| Crystal | Symmetry | Case | Method | Density of states within about 0.2 eV of the Fermi level [states/eV per atom] |
|---|---|---|---|---|
| Sc5S2 | C2/c | (001) surface, 9.3 Å film | DFT-r2SCAN | 1.196 |